Simulation summary

Cd2Ga2O5 [R3m], on the lattice of Zn2Ga2O5
functional: hybrid DFT (HSE06)
calculated E_gap: 1.91 eV

MgCd₅S₆ [Cm, No. 8], -3.6% isotropic strain within the (010) plane
functional: hybrid DFT (HSE06)
calculated E_gap: 2.36 eV